According to TPSS, monoclinic K2TiBr4I2 (space group C2/m, #12) (remark: doubtful) has an electron effective mass of 2.20 electron masses.
According to TASK, LaBiO2Se (space group P21/m) has an electron effective mass of 0.86 electron masses.